DFT results

- thallium gallium aluminum antimonide (TlGaAlSb$_3$) (space group P3m1): PET-MAD-S 1.6 (machine-learned potential) bulk elastic modulus 46 GPa
- ZrSSe, sheet: LDA computed band gap 0.52 eV
- tin silicide (SnSi$_5$) (space group Imm2): WC (remark: doubtful: it includes the strain energy of another functional's geometry) heat of formation 0.07 eV atom⁻¹
- ZrTi3O8 (space group Immm): HSE06 computed minimum direct energy gap 3.615 eV
- hafnium niobium vanadium oxide (HfNbV$_2$O$_8$) (space group P2), AFM stacking of FM (001) layers: optB86b-vdW (remark: doubtful: it includes the strain energy of another functional's geometry) energy relative to the ferromagnetically initialized configuration 126.9 meV per V atom
- CuInW2O8 (space group C2/c): PBEsol (remark: doubtful) minimum distance from Cu to its nearest neighbors 2.039 Å
- potassium iron oxide (K$_6$FeO$_4$) (space group P6$_3$mc): PBE+U largest on-site spin moment 4.130 Bohr magnetons
- Ga$_2$PSb (space group R3m), P = 8 GPa: PET-MAD-S 1.6 (machine-learned potential) wavenumber of the lowest-lying optical phonon at the Brillouin zone centre (negative if imaginary) 50.12 cm⁻¹
- α-quartz SiO2 (space group P3221): r2SCAN CBM effective mass 0.50 m_e [measured: SiO2 (amorphous): electron mass = 0.5 m_e (film, tunnelling effective mass, thermally grown thin oxide, Fowler-Nordheim tunnelling)]
- yttrium scandium nickel antimonide (YSc$_3$Ni$_4$Sb$_4$) (space group P-43m), P = 12 GPa: r2SCAN CBM effective mass 0.75 m_e
- lead indium zirconium oxide (PbIn$_2$ZrO$_6$) (space group R32), P = 1.5 GPa: PBE computed band gap 1.80 eV
- TiTaWMo (space group Cmm2), +0.8% biaxial strain in the (010) plane: revTPSS DOS near E$_F$ (about ±0.2 eV) 1.040 states/eV per atom
- iron nickel oxide (FeNiO$_2$) (space group C2/m), +1% equibiaxial strain in (100): PBE lattice parameter along the a axis 5.303 Å, lattice parameter b 2.934 Å, cell length c 5.208 Å, mass per unit volume 6.295 g cm⁻³, ⟨d$_{NN}$⟩ 2.100 Å, minimum distance from O to its nearest neighbors 2.094 Å
- magnesium zinc selenide (MgZnSe$_2$) (space group R3m): PBE mass per unit volume 4.072 g cm⁻³, ⟨d$_{NN}$⟩ 2.512 Å, lattice parameter along the a axis 4.145 Å, cell length c 20.36 Å, smallest separation between any zinc atom and another atom 2.483 Å
- copper gallium oxide (CuGaO$_2$) (space group I4mm), P = 12 GPa: LDA ⟨v$_F$⟩ 5.907 10⁵ m/s
- LuLaTe6, sheet, -0.75% biaxial strain in its plane: vdW-DF-C09 computed band gap 0.00 eV
- Al$_2$SeS, two-dimensional crystal: LDA (remark: without LO-TO splitting) ω$_{max}$(Γ) 480 cm⁻¹
- Ag7CuNi4Sn4 (space group Pm): PBE lattice parameter along the a axis 5.809 Å, lattice parameter b 4.447 Å, cell length c 10.61 Å, mass per unit volume 9.380 g cm⁻³, ⟨d$_{NN}$⟩ 2.690 Å, lattice parameter β (conventional cell) 99.28 degrees
- double perovskite MgLa$_2$ZrO$_6$, +1.5% [100] uniaxial strain: MACE-MPA-0 (machine-learned potential) strain energy 1.786 meV/atom, uniaxial normal stress (compression negative) 2.822 GPa
- rutile SnO$_2$: GW (G₀W₀@PBE) computed band gap 2.46 eV [measured: band gap = 3.47 eV (298 K)]
- PbCdTe2 (space group R-3m), -1.2% uniaxial strain along [0001]: r2SCAN lattice parameter along the a axis 4.479 Å, cell length c 21.58 Å, mass per unit volume 7.637 g cm⁻³, ⟨d$_{NN}$⟩ 3.108 Å, minimum distance from Te to its nearest neighbors 3.064 Å, longest Te–neighbour distance in the first coordination sphere 3.241 Å
- cobalt palladium silicide (Co$_2$PdSi$_6$) (space group P-3m1): PW91 (remark: doubtful: it includes the strain energy of another functional's geometry) heat of formation -0.35 eV atom⁻¹
- Ga4TeSeS2 (space group #156): PET-OMAD-S+D3(BJ) (machine-learned potential) average volume per atom 22.6 Å³ per atom
- barium lead tin oxide (Ba$_2$PbSnO$_6$) (space group P4/mmm), +0.75% [100] uniaxial strain: PBE (remark: doubtful) DOS near E$_F$ (about ±0.2 eV) 0.059 states/eV per atom